DFT results

FeBaRbO3 (Cmce) by PBE+U → a-axis length 5.953 Å, length of lattice vector b 11.82 Å, cell length c 13.04 Å